GGA-PBE gives FeB-type NiY (010) [Pnma] (4.1 Å thin film) a surface energy per unit area of 1.20 J/m². GGA-PBEsol gives marcasite-type FeSe2 (010) [Pnnm] (14.5 Å thin film) (remark: doubtful: it includes the strain energy of another functional's geometry) a surface energy per unit area of 1.24 J/m². PET-OMat-S (machine-learned potential) predicts that orthorhombic zirconium titanium nitride ZrTiN (100) [Pmn21] (7.9 Å thin film) has a surface energy per unit area of 2.08 J/m². GGA-PBE gives the (10-10) surface of PtTe2 [P-3m1] (3.5 Å film) a surface energy per unit area of 0.25 J/m². MACE-MPA-0 (machine-learned potential) predicts that tetragonal vanadium ruthenium nitride VRuN (100) [I-4m2] (6.1 Å thin film) has a surface energy per unit area of 1.39 J/m². MACE-MPA-0 (machine-learned potential) predicts that rock salt HfC (001) (11.6 Å thin film) has a surface energy per unit area of 2.01 J/m². When HfC (phase not stated) is measured, the mean surface energy is 2.13 J/m² (1723 K, multiphase equilibrium). GGA-PBE gives Heusler SnMnNi2 (110) (4.3 Å thin film) a surface energy per unit area of 1.22 J/m². GGA-PBE predicts that tetragonal SiO2 (110) [I-4] (12.5 Å thin film) has a surface energy per unit area of 1.59 J/m². When SiO2 (amorphous) is measured, the mean surface energy is 0.259 J/m² (296 K, surface in air, HF solution calorimetry). MACE-MPA-0 (machine-learned potential) predicts that monoclinic indium aluminum phosphide InAlP2 (010) [Cm] (8.0 Å thin film) has a surface energy per unit area of 0.62 J/m². GGA-PBE predicts that the (110) surface of HfTi2N3 [I4/mmm] (4.4 Å film) has a surface energy per unit area of 1.36 J/m². DFT-LDA gives tetragonal hafnium titanium nitride HfTiN2 (110) [P4/mmm] (4.3 Å thin film) a surface energy per unit area of 1.78 J/m². GGA-PBE predicts that rhombohedral cadmium manganese telluride CdMnTe2 (11-20) [R3m] (6.9 Å thin film) (remark: not the ground state) has a surface energy per unit area of 0.27 J/m².